AlMg (Cmcm) by r2SCAN → Fermi-level density of states 0.37 per eV per atom
CoLi<sub>2</sub>O<sub>3</sub> (C2/m) by r2SCAN+U shifted to the HSE06 gap → direct absorption onset at α = 1 μm⁻¹ 2.87 eV, calculated E<sub>onset</sub> − E<sub>g</sub> 0.05 eV, direct absorption onset at α = 10 μm⁻¹ 3.20 eV, coefficient of direct absorption for 589 nm light 0.00 per μm, ideal solar conversion efficiency of a 0.5 micron thick PV cell without phonon-assisted absorption 6.0 %
Ag<sub>2</sub>Ga<sub>2</sub>Mg<sub>4</sub>Zn (P-1) by r2SCAN → formation energy -0.1 eV per atom
CsC8 (P6/mmm) by r2SCAN → free-carrier plasma frequency 3.91 eV, root mean square (RMS) electron velocity on the Fermi surface 6.15 ×10⁵ m/s, electrical resistivity times electron MFP 22.1 ×10⁻¹⁶ Ω m², smallest intraband plasma frequency 0.95 eV, largest principal value of ω<sub>p</sub> 4.74 eV, ρ<sub>0λ</sub> along the best axis 15.4 ×10⁻¹⁶ Ω m² [expt.: CsC8 (phase not stated): plasma energy 2 eV (single crystal, along c, approximate, effective Drude value, E parallel to c, polarized optical reflectance)]
Al<sub>2</sub>AuIr<sub>2</sub>NiTi<sub>2</sub> (P-4m2) by r2SCAN → imaginary dielectric function ε<sub>2</sub> (interband only) at 3 eV 20, imaginary dielectric function ε<sub>2</sub> (interband only) at 5 eV 11
BaCu<sub>4</sub>O<sub>17</sub>P<sub>4</sub>Ti (P42<sub>1</sub>2) by r2SCAN → B<sub>0</sub> 80 GPa
hexagonal Cs2NaFeF6 (R-3m) by r2SCAN+U → single-crystal elastic constant C11 65.2 GPa, single-crystal elastic constant C12 25.6 GPa, single-crystal elastic constant C13 24.3 GPa, single-crystal elastic constant C33 69.8 GPa, single-crystal elastic constant C44 18.3 GPa, single-crystal elastic constant C14 -2.4 GPa
Ag<sub>2</sub>Sb<sub>2</sub>Sr (P4/nmm) by r2SCAN+rVV10 → single-crystal elastic constant C11 82.2 GPa, single-crystal elastic constant C12 53.5 GPa, single-crystal elastic constant C13 46.4 GPa, single-crystal elastic constant C33 98.4 GPa, single-crystal elastic constant C44 20.6 GPa, single-crystal elastic constant C66 20.5 GPa
Sr2MnPd3Sb4 (P-4m2) by r2SCAN → average Sr Bader charge 1.44 e, average Mn Bader charge 0.64 e, average Pd Bader charge -0.71 e, average Sb Bader charge -0.35 e
AlB<sub>2</sub>Ir<sub>5</sub>La<sub>2</sub> (P4/mbm) by r2SCAN → average volume per atom 15 Å³ per atom
C20H22B2N2O14 (P-1) by r2SCAN+rVV10 → pressure coefficient of the band gap dE_g/dP -143 meV/GPa, calculated derivative of the band gap with respect to ln V 2.39 eV, calculated derivative of the smallest direct gap with respect to ln V 0.50 eV, bulk modulus (K) 16.8 GPa
I<sub>3</sub>P (P6<sub>3</sub>) by r2SCAN+rVV10 → formation energy -0.1 eV per atom [expt.: formation enthalpy -0.118 eV/atom (298 K, relative to white phosphorus)]
Cu<sub>7</sub>Hf<sub>2</sub> (C2/m) by r2SCAN → Fermi-level density of states 0.56 per eV per atom
Fe<sub>3</sub>O<sub>16</sub>P<sub>4</sub>Sb (Pm) by r2SCAN+U → formation energy -2.1 eV per atom
HfMo<sub>2</sub>Nb<sub>6</sub> (C2/m) by r2SCAN → unscreened plasma energy of the conduction electrons 5.56 eV, minimum principal-axis bare plasma energy ħω_p,min 4.78 eV, first (lowest) plasmon energy 10.58 eV, plasmonic quality factor −ε<sub>1</sub>/ε<sub>2</sub> at 633 nm 0.14, solar absorptance of an opaque sample 33 %, visible light transmission (VLT) through a 10 nm film 19 %
C<sub>15</sub>H<sub>13</sub>Br<sub>2</sub>MnN<sub>3</sub> (P-1) by r2SCAN+rVV10 shifted to the HSE06 gap → n(589 nm) at 49° from c 1.72, refractive index at 589 nm for light polarized at 48° to b 1.85, index of refraction at 589 nm along a principal axis tilted 55° from a 2.02
In2Ga3 (Fdd2) by r2SCAN → reflectivity for light of wavelength 450 nm 85 %, reflectivity for light of wavelength 550 nm 85 %, reflectivity for light of wavelength 633 nm 85 %, reflectivity for light of wavelength 650 nm 85 %
La2Sc2As2O (I4/mmm) by r2SCAN → Fermi-level density of states 0.69 per eV per atom
BiIn<sub>5</sub>Sn (P4/mmm) by r2SCAN → G 5.9 GPa, Young's modulus E 17.0 GPa, Poisson coefficient 0.43, density 7.44 g/cm^3, bulk modulus (K) 41.8 GPa, A^U 3.4
CrRh4AuGa2 (P4/mmm) by r2SCAN → (ρλ)_max (worst transport axis) 34.0 ×10⁻¹⁶ Ω m²
CrKO<sub>7</sub>V<sub>2</sub> (P2/c) by r2SCAN+U → B<sub>0</sub> 72 GPa
Cl<sub>15</sub>CoTh<sub>6</sub> (Im-3m) by r2SCAN+rVV10 → E(VB) − E(VB−1) 0.00 eV
B<sub>4</sub>FeV (P6/mmm) by r2SCAN → magnetization M 0.0 μB per atom
HLi<sub>6</sub>O<sub>5</sub>P (F-43m) by r2SCAN shifted to the HSE06 gap → direct absorption onset at α = 10 μm⁻¹ 5.95 eV, coefficient of direct absorption for 589 nm light 0.00 per μm, ideal solar conversion efficiency of a 0.5 micron thick PV cell without phonon-assisted absorption 0.0 %